Calculated properties

rhombohedral IrFe6Si in R-3m, rhombohedral / HSE12 / volume per atom: 12.8 Å3/atom